Computed values

According to LDA, wurtzite CdS [P63mc] has an E − E_ZB of -1.07 meV atom⁻¹.